First-principles data

According to GGA-PBEsol, the (112̄0) face of wurtzite Si₀.₅Ge₀.₅ (11.9 Å film, hydrogen-capped) has an E_vac − E_CBM of 3.39 eV.